First-principles data

Ba16HgHf3O24 [P-1, no. 2] was studied in r2SCAN0, where its formation energy per atom equals -2.86 eV per atom.
Within r²SCAN, Cu7Zr16N16Se12 [Pm, no. 6] is found to have a formation energy per atom of -1.49 eV per atom.
Within r²SCAN, NaLi4CuAs2 [R3m, no. 160] is found to have a formation energy per atom of -0.60 eV per atom.
Within r²SCAN, TaNbC [P-3m1] is found to have a formation energy per atom of -0.64 eV per atom.
Within r²SCAN, Li4MgN2 [R-3m] is found to have a formation energy per atom of -0.57 eV per atom.
BaPt3O4 [Pm-3n, no. 223] was studied in r²SCAN, where its formation energy per atom equals -1.07 eV per atom.
Experimentally, MnO2 (pyrolusite, P42/mnm) has a formation enthalpy of -520.03 kJ/mol (298 K). 1T-manganese(IV) oxide [P-3m1, no. 164] was studied in r2SCANh, where its formation energy per atom equals -1.84 eV per atom.
K2Zn2ZrS5 [Cmc21, no. 36] was studied in r²SCAN, where its formation energy per atom equals -1.39 eV per atom.
Cr2TiO8 [C2/m, no. 12] was studied in r2SCAN+rVV10, where its formation energy per atom equals -2.16 eV per atom.
Within GGA-PBEsol, WRu2Zn [Fm-3m, no. 225] is found to have a formation energy per atom of -0.11 eV per atom.
Na3CaPt6B2 [P6/mmm, no. 191] was studied in r²SCAN, where its formation energy per atom equals -0.54 eV per atom.
Er2S3 (dierbium trisulfide) [Pnma, no. 62] was studied in r²SCAN, where its formation energy per atom equals -2.38 eV per atom.
Within r²SCAN, Ti2GeC MAX phase [P63/mmc, no. 194] is found to have a formation energy per atom of -0.89 eV per atom.
Within r²SCAN, LiNbSiO5 [P21/c, no. 14] is found to have a formation energy per atom of -2.88 eV per atom.
AlV2O6F·2H2O [C2/m, no. 12] was studied in r2SCAN+rVV10, where its formation energy per atom equals -2.18 eV per atom.
Within r²SCAN, Ti4GaGe3Sb3Te [P-4m2, no. 115] is found to have a formation energy per atom of -0.47 eV per atom.
BeW2N4 [R-3m] was studied in r2SCAN+rVV10, where its formation energy per atom equals -0.35 eV per atom.
HgAl4O7 [C2/c, no. 15] was studied in r²SCAN, where its formation energy per atom equals -2.76 eV per atom.
Within r2SCAN+rVV10, Sr3MgCdAs2Se2 [P2/m, no. 10] is found to have a formation energy per atom of -1.60 eV per atom.
Within r²SCAN, Cu3WSbSe3 [R3m, no. 160] is found to have a formation energy per atom of -0.22 eV per atom.
Ba7Ca8SnO16 [Pmn21, no. 31] was studied in r2SCAN0, where its formation energy per atom equals -2.83 eV per atom.
Within r²SCAN, WB6O12 [R-3, no. 148] is found to have a formation energy per atom of -2.44 eV per atom.
Within r²SCAN, SrMoN2 [P63/mmc] is found to have a formation energy per atom of -0.78 eV per atom.
Within r²SCAN, Ta19C20 [I4/m, no. 87] is found to have a formation energy per atom of -0.61 eV per atom.
Within r2SCAN+rVV10, PbYIO6 [P-31c, no. 163] is found to have a formation energy per atom of -1.61 eV per atom.
Ru2ZrAl [Fm-3m, no. 225] was studied in HSE, where its formation energy per atom equals -0.88 eV per atom.
Within r²SCAN, Nb7Co6Au6Hg2Sn7 [Amm2, no. 38] is found to have a formation energy per atom of -0.15 eV per atom.
Within r²SCAN, NbPt [Pmmm, no. 47] is found to have a formation energy per atom of -0.46 eV per atom.
Cs2InBr3F2 [P4/mmm, no. 123] was studied in r2SCAN+rVV10, where its formation energy per atom equals -2.14 eV per atom.
Within r²SCAN, GeTa2O6 [C2/c, no. 15] is found to have a formation energy per atom of -2.69 eV per atom.
Within HSEsol, BaMg16Zn15Te32 [F222, no. 22] is found to have a formation energy per atom of -0.81 eV per atom.
Within HSE, RbLiO [Cmce, no. 64] is found to have a formation energy per atom of -1.37 eV per atom.